crystal, symmetry, case, theory, remark, result, experimental value
KAlO2, Pna2_1, temperature: 300, Boltzmann equation in PBEsol, -, "mean lattice thermal conductivity at 300 K by the Boltzmann equation in PBEsol 2.29 W/(m K); lattice thermal conductivity in its worst direction at 300 K by the Boltzmann equation in PBEsol 2.05 W/(m K); ratio of the best direction's lattice thermal conductivity to the worst's at 300 K by the Boltzmann equation in PBEsol 1.24; mean width of the phonons, as a share of their frequency, at 300 K by the Boltzmann equation in PBEsol 5.41 %; share of the lattice thermal conductivity that is tunnelling between modes at 300 K by the Boltzmann equation in PBEsol 30.73 %", -
beta-Ga2O3, C2/m, temperature: 300, Boltzmann equation in PBEsol, -, "mean lattice thermal conductivity at 300 K by the Boltzmann equation in PBEsol 16.39 W/(m K); lattice thermal conductivity in its worst direction at 300 K by the Boltzmann equation in PBEsol 12.07 W/(m K); ratio of the best direction's lattice thermal conductivity to the worst's at 300 K by the Boltzmann equation in PBEsol 1.76; mean width of the phonons, as a share of their frequency, at 300 K by the Boltzmann equation in PBEsol 1.40 %; share of the lattice thermal conductivity that is tunnelling between modes at 300 K by the Boltzmann equation in PBEsol 2.00 %", thermal conductivity = 0.2 W/(cm K) (β)
orthorhombic BeSiN2, -, temperature: 300, Boltzmann equation in PBEsol, -, "mean lattice thermal conductivity at 300 K by the Boltzmann equation in PBEsol 157.51 W/(m K); lattice thermal conductivity in its worst direction at 300 K by the Boltzmann equation in PBEsol 153.50 W/(m K); ratio of the best direction's lattice thermal conductivity to the worst's at 300 K by the Boltzmann equation in PBEsol 1.04; mean width of the phonons, as a share of their frequency, at 300 K by the Boltzmann equation in PBEsol 0.16 %; share of the lattice thermal conductivity that is tunnelling between modes at 300 K by the Boltzmann equation in PBEsol 0.16 %", -
NiGa12O19, R-3, temperature: 300, Boltzmann equation in PBEsol, without scattering by spins, mean lattice thermal conductivity at 300 K by the Boltzmann equation in PBEsol 6.76 W/(m K); lattice thermal conductivity in its worst direction at 300 K by the Boltzmann equation in PBEsol 6.43 W/(m K); ratio of the best direction's lattice thermal conductivity to the worst's at 300 K by the Boltzmann equation in PBEsol 1.16, -
TmCuZnS3, R3m, temperature: 300, Boltzmann equation in PBEsol, -, "mean lattice thermal conductivity at 300 K by the Boltzmann equation in PBEsol 8.54 W/(m K); lattice thermal conductivity in its worst direction at 300 K by the Boltzmann equation in PBEsol 6.55 W/(m K); ratio of the best direction's lattice thermal conductivity to the worst's at 300 K by the Boltzmann equation in PBEsol 1.46; mean width of the phonons, as a share of their frequency, at 300 K by the Boltzmann equation in PBEsol 1.94 %; share of the lattice thermal conductivity that is tunnelling between modes at 300 K by the Boltzmann equation in PBEsol 1.69 %", -
LiFe2Rh3O8, P4_332, "temperature: 300, grain: 50", Boltzmann equation in PBEsol, without scattering by spins, mean lattice thermal conductivity at 300 K by the Boltzmann equation in PBEsol 17.38 W/(m K); lattice thermal conductivity in its worst direction at 300 K by the Boltzmann equation in PBEsol 17.38 W/(m K); ratio of the best direction's lattice thermal conductivity to the worst's at 300 K by the Boltzmann equation in PBEsol 1.00; mean lattice thermal conductivity in grains of 50 nm at 300 K by the Boltzmann equation in PBEsol 4.59 W/(m K), -
zinc-blende GaN, -, "temperature: 300, grain: 20", Boltzmann equation in PBEsol, -, "mean lattice thermal conductivity at 300 K by the Boltzmann equation in PBEsol 215.42 W/(m K); lattice thermal conductivity in its worst direction at 300 K by the Boltzmann equation in PBEsol 215.42 W/(m K); ratio of the best direction's lattice thermal conductivity to the worst's at 300 K by the Boltzmann equation in PBEsol 1.00; mean width of the phonons, as a share of their frequency, at 300 K by the Boltzmann equation in PBEsol 0.16 %; share of the lattice thermal conductivity that is tunnelling between modes at 300 K by the Boltzmann equation in PBEsol 0.56 %; mean lattice thermal conductivity in grains of 20 nm at 300 K by the Boltzmann equation in PBEsol 21.76 W/(m K)", "GaN (phase not stated): thermal conductivity = 2.1 W/(cm K), or 210 W/(m K) (298 K, high-quality single crystal)"
Hg2Ni3TeO8, P4_332, temperature: 300, Boltzmann equation in PBEsol, without scattering by electrons or spins, mean lattice thermal conductivity at 300 K by the Boltzmann equation in PBEsol 1.10 W/(m K); lattice thermal conductivity in its worst direction at 300 K by the Boltzmann equation in PBEsol 1.10 W/(m K); ratio of the best direction's lattice thermal conductivity to the worst's at 300 K by the Boltzmann equation in PBEsol 1.00, -